Compound	Case	Theory	Result
gaseous FeH(CO)⁺	quintet, cation of: carbonylhydridoiron	ωB97X-D3(BJ)	r(Fe-H) 1.573 Å; r(Fe-C) 2.193 Å; C–Fe–H valence angle 141 °
gaseous FeH(CO)4⁺	singlet, cation of: tetracarbonylhydridoiron	ωB97X-D3(BJ)	r(Fe-H) 1.495 Å; shortest central atom–ligand distance d(Fe–C) 1.818 Å; longest Fe–C distance from the central atom to a ligand 1.934 Å; θ_min(C–Fe–C) 91 °; maximum C–Fe–C valence angle 162 °; smallest angle between Fe–C and Fe–H bonds at the same Fe atom 81 °